Task: estimate the r²SCAN result for a (10-10)-oriented Mn3V3Si2 surface (R32, no. 155).
Answer: surface energy 2.18 J/m2